DFT-PBEsol run on Y4CuIn in P2_1/m, No. 11, (010) surface plane, 10.4 Å thick film finished: E_surf = 1.21 J/m²
DFT-HSE06 run on Ti3PN in Cmcm, No. 63, (110) surface plane, 9.1 Å thick film (remark: doubtful: it includes the strain energy of another functional's geometry) finished: E_surf = 2.43 J/m²
DFT-HSE06 run on La4Ga2Al in R-3m, (10-11) surface, 13.3 Å film (remark: doubtful: it includes the strain energy of another functional's geometry) finished: E_surf = 0.84 J/m²
DFT (LDA) run on SnZnO2 in P-1, No. 2, (001) surface plane, 4.4 Å thick film (remark: doubtful: it includes the strain energy of another functional's geometry) finished: E_surf = 0.43 J/m²
rMS-RPBEl run on PtAg2Cu3 in Pmmm, No. 47, (110) surface plane, 6.6 Å thick film (remark: doubtful: it includes the strain energy of another functional's geometry) finished: E_surf = 1.08 J/m²
DFT (LDA) run on GaAs in P42/mnm, (100) surface, 10.4 Å film (remark: doubtful: it includes the strain energy of another functional's geometry) finished: E_surf = 0.53 J/m²; vs measured: GaAs (zinc-blende, F-43m): surface energy 0.86 J/m² ((110) face)
DFT-PBEsol run on TiV2N in P4/nmm, No. 129, (100) surface plane, 4.5 Å thick film finished: E_surf = 2.91 J/m²
HISS run on BaTlSb in P63mc, (10-10) surface, 4.2 Å film (remark: doubtful: it includes the strain energy of another functional's geometry) finished: E_surf = 0.65 J/m²
DFT-PBEsol run on Ni5Cu6 in C2/m, No. 12, (001) surface plane, 10.7 Å thick film finished: E_surf = 2.40 J/m²
DFT-r2SCAN run on Ta2WB2 in P4/mbm, No. 127, (100) surface plane, 15.2 Å thick film finished: E_surf = 3.92 J/m²
DFT-HSE06 run on Ca2PtP in Amm2, No. 38, (010) surface plane, 4.3 Å thick film (remark: doubtful: it includes the strain energy of another functional's geometry) finished: E_surf = 0.78 J/m²
EAM (force field) run on Pt2Pd2Ni5 in C2/m, No. 12, (100) surface plane, 15.6 Å thick film finished: E_surf = 1.93 J/m²
DFT-PBEsol run on Al2Ge2O7 in C2/c, (001) surface, 9.1 Å film finished: E_surf = 1.14 J/m²
DFT-PBEsol run on CdHg3ZnTe5 in Imm2, (100) surface, 4.5 Å film finished: E_surf = 0.18 J/m²
DFT-r2SCAN run on Bi2O2S in Pnnm, (001) surface, 7.6 Å film finished: E_surf = 0.54 J/m²
r2SCAN+SOC run on TiSnS4 in P21/c, (001) surface, 12.2 Å film finished: E_surf = -0.23 J/m²